Simulation summary

According to rev-vdW-DF2//r2SCAN+rVV10, Pt(MeCp)Me3 adsorbed on chlorinated monoclinic HfO2(-111), with 2.3 terminal Cl and 6.9 bridging Cl per nm² (coverage 0.76 per nm², intact) (remark: not checked against measurements) has an adsorption energy (negative if bound) of -0.53 eV.